With vdW-DF, we obtain for zinc silicon nitride (ZnSiN₂) [R3m, no. 160] (+0.75% biaxial strain in the (0001) plane) a CBM effective mass of 0.20 m_0.

Calculations on rock-salt PbSe [Fm-3m] (+1.2% uniaxial strain along [001]) with PBE yield a CBM effective mass of 0.13 m_0. In experiments on unstrained PbSe (NaCl type, Fm-3m), the electron mass is 0.3 m_e (300 K, density-of-states).